Computed values

A15 Cr3Ru was studied in r2SCAN, where its compression modulus equals 286 GPa. Within rigid-ion Morse (force field), tetragonal Ca2 O4 Ti1 (P4122) is found to have a compression modulus of 112 GPa. Within PBEsol, tetragonal Al5 Ir2 Ta1 (I4/mmm) is found to have a compression modulus of 171 GPa. Within MACE-MPA-0 (machine-learned potential), hexagonal Al3 Ga2 Mn1 Y3 (P-62m) is found to have a compression modulus of 77 GPa. hexagonal Cd1 Mg1 Se2 (P-6m2) was studied in PBEsol, where its compression modulus equals 54 GPa. tetragonal Al1 Au1 Se4 Sn1 (I-4) was studied in PET-MAD-S 1.6 (machine-learned potential), where its compression modulus equals 33 GPa. Within MACE-MPA-0 (machine-learned potential), Ti3NbO8 (Cmmm) is found to have a compression modulus of 225 GPa. CoLi7 (Fm-3m) was studied in PET-OMat-S (machine-learned potential) (remark: not the ground state), where its compression modulus equals 17 GPa.